[DFT (r2SCAN)] WFe39Co2Si12As4 in Cmm2 (remark: the magnetic order is undecided): magnetic moment = 1.56 μB/atom
[r²SCAN+rVV10] AgAl(NH3)F4 in P21: magnetic moment = 0.00 μB/atom
[hybrid DFT (HSE06)] Y20Zr9N32 in R32: magnetic moment = 0.00 μB/atom
[DFT (r2SCAN)] Y3RhSb3 in P3m1: magnetic moment = 0.00 μB/atom